Calculated properties

Calculations on KTlGa2Br8 [R-3] with r2SCAN+rVV10 yield an electron mass (in the ab plane) of 0.53 m_e and an electron mass (along c) of 2.0 m_e.
Calculations on monoclinic Al<sub>2</sub>Si<sub>2</sub>O<sub>5</sub>(OH)<sub>4</sub> [Cc] with r2SCAN+rVV10 yield an electron mass (at 30° from [10−1]) of 0.50 m_e and an electron mass (across that direction) of 0.48 m_e.